Computed values

When Mn3PdB4 (Pmmn) is calculated with r²SCAN, the formation energy is -0.32 eV/atom.